Q: What does r²SCAN+D3(BJ) give for trigonal Cd<sub>5</sub>SnS<sub>2</sub>Se<sub>4</sub> (P3m1) (remark: doubtful)?
A: The hole mass (harmonic mean over directions) is 1.701 m_e.

Task: estimate the GGA-PBEsol result for Al3P2As (C222).
Answer: hole mass (harmonic mean over directions) 0.304 m_e and energy relative to the I-4m2 order -0.402 meV/atom